- hydroxylated m-HfO2(-111) with terminal and bridging OH coverages of 2.3 and 2.3 nm⁻², surface Hf atom (bonded to 6 O, and to O of the adsorbate; 1.6 Å below the adsorbate-free surface's top heavy atom; one of 2 alike) beside the adsorbed product of the step O-H* + Hf(OMe)4 → O-Hf(OMe)3* + MeOH, at a coverage of 0.76/nm²: PBEsol ΔSCF on r2SCAN+rVV10 geometries (remark: its lab check passed, but had no case like this; its calibration, in a metal, may not carry over; the product may have lower forms; less sure for a transition metal in a compound) core-level Hf 4f7/2 binding energy (from the vacuum level of the adsorbate-free surface, calibrated to one measured line) 21.13 eV